Simulation summary

We ran HSE06 ΔSCF on r²SCAN+rVV10 geometries on a surface Hf atom (bonded to 6 O, and to O of the adsorbate; 1.1 Å below the adsorbate-free surface's top heavy atom) beside reacted acetic acid (split into C2H3O2 (on Hf) and H (on O)) on hydroxyl-covered monoclinic HfO2(001) with a bridging OH density of 7.6 × 10¹⁴ cm⁻² (at a coverage of 0.95/nm²) (remark: its lab check passed, but had no case like this; other products may be lower; less sure for a transition metal in a compound) and found that its Hf 4f7/2 core-level shift with respect to the substrate line is 0.40 eV.